Calculated properties

formula & case & functional & Cl 3p contribution to the orbital from which the electron is removed in vertical ionisation [%] & hole-orbital RMS radius (vertical ionisation) [Å] \\
\hline
gaseous NbCl5(NCMe) & name: (acetonitrile)pentachloroniobium & ωB97M-V//ωB97X-D3(BJ) & 100 & 2.4 \\